First-principles data

Y-Sc-In compound Y14ScIn (P4/mmm, #123), (1 0 1) surface, Y7In termination above Y7Sc and, on the other side, Y7Sc termination above Y7In
functional: r2SCAN
mean surface energy: 0.96 J/m²
mean tensile surface stress averaged over directions: 0.3 N/m

strontium gold silicide (Sr2Au3Si) (Pmm2, #25), (0 1 0) surface, SrAu2 termination above SrAuSi and, on the other side, SrAuSi termination above SrAu2
functional: r2SCAN
mean surface energy: 0.90 J/m²
mean tensile surface stress averaged over directions: 0.3 N/m

Y4Pd3Si (Pmm2), (011) surface, ending in Pd over Pd and Y and, on the other side, ending in Y over Y, Pd and Si
functional: r2SCAN
mean surface energy: 1.52 J/m²
mean tensile surface stress averaged over directions: 1.0 N/m

tantalum nitride (Ta4N5) (I4/m, #87), (1 1 0) surface, N termination above Ta and, on the other side, TaN termination above TaN
functional: r2SCAN
mean surface energy: 2.32 J/m²
mean tensile surface stress averaged over directions: 3.0 N/m

silver nickel rhodium oxide (Ag2NiRhO4) (P2/m, #10), (0 0 1) surface, 2 O termination above NiRh and, on the other side, 2 Ag termination above 2 O
functional: r2SCAN
mean surface energy: 1.21 J/m²
mean tensile surface stress averaged over directions: 2.7 N/m

tantalum manganese germanide (TaMnGe) (P-62m, #189), (0001) surface, Mn3Ge2 termination above Ta3Ge and, on the other side, Ta3Ge termination above Mn3Ge2
functional: r2SCAN
mean surface energy: 2.35 J/m²
mean tensile surface stress averaged over directions: 2.4 N/m

VAg2BaSe3S(1 0 0) surface (P1, #1), Se termination above Ag and, on the other side, Ba termination above S
functional: r2SCAN+rVV10
mean surface energy: 0.59 J/m²
mean tensile surface stress averaged over directions: 0.1 N/m

SrCr2O4 (Pmmn), (011) surface, ending in half a plane of O over Sr
functional: r2SCAN+U
mean surface energy: 1.43 J/m²
filled surface states above valence top: 0.95 eV
empty surface states below conduction bottom: 0.82 eV
mean tensile surface stress averaged over directions: 1.2 N/m

UCo (I213), (211) surface, ending in U (out of UCo) over Co and, on the other side, ending in U over Co (out of UCo) and UCo
functional: r2SCAN
mean surface energy: 2.29 J/m²
mean tensile surface stress averaged over directions: 3.1 N/m

PdGa (P213), (111) surface, ending in Ga over Pd and, on the other side, ending in 3 Pd over 3 Ga
functional: r2SCAN
mean surface energy: 1.37 J/m²
mean tensile surface stress averaged over directions: 0.8 N/m

Sc2Rh5P2 (P4/mmm), (001) surface, ending in Sc over P and, on the other side, ending in P over 2 Rh
functional: r2SCAN
mean surface energy: 1.39 J/m²
mean tensile surface stress averaged over directions: 1.2 N/m

TbAl4 (Imma), (011) surface, ending in Al over Tb and, on the other side, ending in Tb over Al
functional: r2SCAN
mean surface energy: 1.32 J/m²
mean tensile surface stress averaged over directions: 0.1 N/m

Heusler AlMnPd2(1 1 1) surface, half a layer of Pd termination above Mn and, on the other side, half a layer of Pd termination above Al
functional: r2SCAN
mean surface energy: 1.67 J/m²
mean tensile surface stress averaged over directions: 1.8 N/m

tantalum nickel silicide (Ta3Ni2Si) (Fd-3m, #227), (1 1 1) surface, half a layer of Ta termination above Si and, on the other side, half a layer of Ta termination above 3 Ni
functional: r2SCAN
mean surface energy: 2.86 J/m²
mean tensile surface stress averaged over directions: 3.0 N/m

D022 Pt3V(1 0 1) surface (I4/mmm, #139), half a layer of Pt termination above Pt and Pt and, on the other side, half a layer of Pt termination above V
functional: r2SCAN
mean surface energy: 2.48 J/m²
mean tensile surface stress averaged over directions: 2.2 N/m

silver iron vanadium oxide (Ag3FeV2O8) (C2/c, #15), (0 0 1) surface, half a layer of Ag termination above O
functional: r2SCAN+U
mean surface energy: 0.54 J/m²
mean tensile surface stress averaged over directions: 0.8 N/m

lanthanum gallium tantalum oxide (La3Ga5TaO14) (P321, #150), (10-11) surface, Ga termination above 2 O and, on the other side, 2 O termination above La
functional: r2SCAN
mean surface energy: 0.78 J/m²
mean tensile surface stress averaged over directions: 0.9 N/m

mercury zinc telluride (HgZn3Te4) (Pmn21, #31), (1 0 0) surface, HgZnTe2 termination above Te and, on the other side, Te termination above 2 Zn
functional: r2SCAN+rVV10
mean surface energy: 0.34 J/m²
mean tensile surface stress averaged over directions: 0.3 N/m

HoCuIn (P-62m), (0001) surface, ending in Ho3Cu over Cu2In3 and, on the other side, ending in Cu2In3 over Ho3Cu
functional: r2SCAN
mean surface energy: 1.38 J/m²
mean tensile surface stress averaged over directions: 1.3 N/m

scandium iron rhodium boride (Sc2FeRh5B2) (P4/mbm, #127), (1 0 0) surface, half a layer of Sc termination above Rh and, on the other side, half a layer of Sc termination above B
functional: r2SCAN
mean surface energy: 2.46 J/m²
mean tensile surface stress averaged over directions: 2.0 N/m

La-Ni-Al compound LaNi2Al5 (Immm, #71), (0 1 1) surface, La termination above Al and, on the other side, Al termination above Ni
functional: r2SCAN
mean surface energy: 1.73 J/m²
mean tensile surface stress averaged over directions: 1.2 N/m

titanium ruthenium silicide (TiRuSi) (Ima2, #46), (1 0 1) surface, RuSi termination above TiRu and, on the other side, TiSi2 termination above Ti
functional: r2SCAN
mean surface energy: 2.22 J/m²
mean tensile surface stress averaged over directions: 1.7 N/m

YNiAl4Ge2 (R-3m), (0001) surface, ending in Al over Ni and, on the other side, ending in Al over Ge
functional: r2SCAN
mean surface energy: 1.46 J/m²
mean tensile surface stress averaged over directions: -0.2 N/m

CuGeSiP3(0 0 1) surface (Cm, #8), half a layer of Cu termination above P
functional: r2SCAN
mean surface energy: 1.05 J/m²
mean tensile surface stress averaged over directions: 1.4 N/m

barium strontium titanium oxide (Ba3SrTi4O12) (I4mm, #107), (1 1 0) surface, half a layer of O termination above Ba2Ti2O2 and, on the other side, half a layer of O termination above BaSrTi2O2
functional: r2SCAN
mean surface energy: 1.25 J/m²
mean tensile surface stress averaged over directions: 0.2 N/m

Ca-Au-Ga compound Ca3Au2Ga4 (C2/m, #12), (2 0 -1) surface, Ca termination above Au and, on the other side, Au termination above Ca
functional: r2SCAN
mean surface energy: 1.05 J/m²
mean tensile surface stress averaged over directions: 0.1 N/m

Sc-Pd-Zn compound Sc4Pd3Zn (P4/mmm, #123), (1 0 0) surface, half a layer of Sc termination above Pd3Zn
functional: r2SCAN
mean surface energy: 1.77 J/m²
mean tensile surface stress averaged over directions: 0.8 N/m

Sr2FeMoO6 (Fm-3m), (111) surface, ending in Fe over SrO3 and, on the other side, ending in SrO3 over Mo
functional: r2SCAN
mean surface energy: 1.24 J/m²
mean tensile surface stress averaged over directions: -0.9 N/m

lead telluride (PbTe2) (Pa-3, #205), (1 1 0) surface, half a layer of Pb2Te2 termination above Te
functional: r2SCAN+rVV10
mean surface energy: 0.45 J/m²
mean tensile surface stress averaged over directions: 0.3 N/m

Sc-Ag compound ScAg2 (I4/mmm, #139), (1 0 1) surface, Ag termination above Ag and, on the other side, Sc termination above Ag
functional: r2SCAN
mean surface energy: 1.55 J/m²
mean tensile surface stress averaged over directions: 1.4 N/m

Sr4Cu2Fe3O8Se2 (I4/mmm), (101) surface, ending in Fe2O2 over 2 O, Fe2O2 and 2 O and, on the other side, ending in 2 Se over 2 Cu
functional: r2SCAN
mean surface energy: 0.89 J/m²
mean tensile surface stress averaged over directions: 1.5 N/m

Ba4Ag3Ga (Pmm2), (001) surface, ending in Ba over Ag
functional: r2SCAN
mean surface energy: 0.30 J/m²
mean tensile surface stress averaged over directions: 0.5 N/m